Calculated properties

According to r2SCAN+rVV10, a copper interstitial defect (Cu(i)) in cadmium titanium telluride Cd2TiTe4 (I-4, No. 82) has a binding energy for single-Cu insertion of -0.14 eV, a volume change on inserting one Cu atom of 11.3 Å^3 and a net spin moment change of the simulation cell after inserting one copper atom of 0.94 Bohr magnetons.
At the DFT-HSE06 level, the calcium magnesium oxide Ca3MgO4 (I-43m, No. 217) shows a calculated smallest direct gap of 5.64 eV.
According to DFT-r2SCAN, the lithium vanadium molybdenum sulfide Li2V2Mo3S10 (Cmcm, No. 63) has an average volume per atom of 17.3 Å³ per atom.
At the DFT-r2SCAN level, the palladium zinc arsenide Pd30Zn4As (Pmmm, No. 47) shows a formation energy from the elements of -0.21 eV/atom.
At the DFT-r2SCAN level, Ba2Nb2O5N (Pmma, No. 51) shows a surface energy for the energetically favored orientation and termination of 0.67 J m-2 and a work function ϕ of the energetically favoured termination of the easiest-to-form crystal face of 1.09 eV.
At the DFT-HSE06 level, Ba8SiO6 (I4/mmm, No. 139) shows a calculated bandgap of 0.12 eV.
According to DFT-r2SCAN, the gold aluminum oxide Au2AlO2 (R-3m, No. 166) has an average volume per atom of 12.1 Å³ per atom.
According to DFT-HSE06, NiMnFeNbO6 (R3, No. 146) has a calculated smallest direct gap of 2.47 eV and a calculated Eg (with SOC) of 2.43 eV.
According to DFT-r2SCAN, diamond cubic Si (Fd-3m) has a formation energy from the elements of 0.00 eV/atom.
According to DFT-r2SCAN, the (001) face of Ta-W-Pd-Au compound Ta2W4PdAu (Pmma, No. 51) (remark: on (001), O next to Au and Pd, H to Au) has a dissociative adsorption barrier of gas-phase H2O (r2SCAN) of 0.82 eV, an energy barrier for H2O dissociation from the molecularly adsorbed state (r²SCAN) of 1.23 eV and a r2SCAN TS energy for H2O dissociation relative to the gas-phase molecule and clean surface of 0.82 eV.
At the the RPA on formation and cohesion (on r2SCAN's orbitals) level, Si2As2H7 (P-1, No. 2) shows a RPA cohesive energy of 2.78 eV/atom.
At the DFT-r2SCAN level, the nickel vanadium oxide NiVO3 (P-1, No. 2) shows a bulk elastic modulus of 200 GPa.
According to DFT-r2SCAN, the (20-1) surface of Pt4CuAl (C2/m) has a specific surface energy of 1.70 J m-2.
At the r2SCAN+rVV10 level, the (31-3) face of copper cadmium indium selenide CuCd2InSe4 (Cm, No. 8) shows a specific surface energy of 0.48 J m-2.
According to DFT-HSE06, Hf3TeSe5 (P31m, No. 157) has a calculated smallest direct gap of 1.82 eV and a calculated Eg (with SOC) of 0.69 eV.
At the r2SCAN+U level, the barium zinc nickel oxide Ba2ZnNiO5 (Amm2, No. 38) shows a formation energy from the elements of -2.01 eV/atom.
At the r2SCAN+rVV10 level, the lead tin oxide PbSn3O8 (P-3m1, No. 164) shows an average volume per atom of 13.5 Å³ per atom.
According to r2SCAN+rVV10, the hafnium titanium oxide Hf5Ti11O32 (I-4m2, No. 119) has an area-weighted mean surface energy from the Wulff construction of 1.02 J m-2, a percentage of total facet area from the dominant form in the equilibrium morphology of 73 %, a flatness of the minimum-surface-energy crystal shape of 1, an elongation of the equilibrium morphology of 1.35, a sphericity of the Wulff shape of 0.90 and a formation energy E_f of 5 nm NPs of -3.385 eV/atom.
At the DFT-r2SCAN level, CuGeAsTe (C2/m) shows an average volume per atom of 24.5 Å³ per atom.
According to DFT-r2SCAN, Th7Co4Ge2Si7 (Cmmm) (remark: the magnetic order is undecided) has a net magnetic moment μ of 0.18 μB/atom.
According to DFT-r2SCAN, RbGeB3O7 (Pna21, No. 33) has a formation energy from the elements of -2.40 eV/atom.
At the DFT-r2SCAN level, Pt4Cu4Be8H (P4mm) (no spin) shows a mass density of 10.61 g cm⁻³, a cohesive energy of 4.55 eV/atom and a DOS at the Fermi level of 0.294 per eV per atom.
According to DFT-HSE06, Mg2CdZn2S5 (Pmm2) (carriers: holes) (remark: or more) has a mh* in the heaviest direction (HSE06) of 50 m₀.
According to r2SCAN+U, the (11-2) face of aluminum iridium vanadium oxide AlIrV2O8 (C2/m, No. 12) (on: cation) has an E_ads(H2O) on a metal or metalloid ion of -1.46 eV, an E_ads(NH3) on a metal or metalloid ion of -2.41 eV and a cation-site adsorption energy of H2O relative to that of NH3 of 0.95 eV.